DFT results

When VTiSi4 (F222) is calculated with SevenNet-l3i5 (machine-learned potential), the bulk modulus K is 147 GPa.
When TaPt2 (Pnma, no. 62) is calculated with PBEsol, the elastic Debye temperature θD is 302.4 K.
We ran r2SCAN on Ce2Pd4PtGa3 (P-4m2) (remark: doubtful: the cells may be in different spin or electronic states, so their differences needn't come from the stated change) and found that its D(E) averaged from about 0.4 eV below to about 0.4 eV above EF is 1.067 states/eV per atom, its spin polarisation of the electronic states near the Fermi level is 54.59 % and its largest local spin magnetic moment μ_spin is 0.766 Bohr magnetons.
When a 2D sheet of AuGaTe2 (Ibam, no. 72) (1 monolayer) is calculated with rev-vdW-DF2, the formation energy per atom is 0.0 eV/atom.
We ran BEEF-vdW on ordered Mg0.2Zn0.8Sc (P4/mmm, no. 123) and found that its D(E) averaged from about 0.2 eV below to about 0.2 eV above EF is 1.021 states/eV per atom.
When RuCo2CuAl4 (I4/mmm, no. 139) is calculated with r2SCAN, the mean atomic volume is 12 Å³/atom.
When a neutral Sb vacancy (next to 8 Cs and 3 Rb) in Cs4RbKSb2 (P-6m2) (32-atom cell) is calculated with B3PW91 (remark: doubtful), the calculated width of the largest electronic gap close to EF is 0.758 eV, the calculated E_LUMO − E_HOMO is 0.758 eV and the net magnetic moment of the simulation cell (spin only) is 1 Bohr magnetons.
We ran r2SCAN on Vac_W^× (site 3 of 3) in ordered W0.75Mo0.25O2 (Cm, no. 8) (36-atom supercell) and found that its mean outward displacement of first-shell atoms from the defect site is 0.163 angstrom and its largest host-atom relaxation distance is 0.371 angstrom.
When Fe2Rh8Zn2Sn3Pb (I4/mmm) is calculated with PBEsol, the D(E) averaged from about 0.4 eV below to about 0.4 eV above EF is 0.693 states/eV per atom, the spin polarisation of the electronic states near the Fermi level is -56.77 %, the frequency of the highest optical mode at Γ in the computed cell is 224.2 cm-1, the largest local spin magnetic moment μ_spin is 3.165 Bohr magnetons and the mixing enthalpy with respect to P4/mmm FeRh4ZnPb2 and P4/mmm FeRh4ZnSn2 is 3.283 meV per atom.
We ran LAK on Vac_S^× (next to 3 Ta) in TaWS4 (P-6m2, no. 187) (24-atom supercell) and found that its D(E) averaged from about 0.4 eV below to about 0.4 eV above EF is 0.197 states/eV per atom.
When a neutral In vacancy in HfNbIn (I4mm) (27-atom cell, from the pure elements) is calculated with MACE-MPA-0 (machine-learned potential), the defect formation energy is 2.6 eV.
We ran HISS on Pt12Te15I (R3m) and found that its D(E) averaged from about 0.4 eV below to about 0.4 eV above EF is 0.259 states/eV per atom.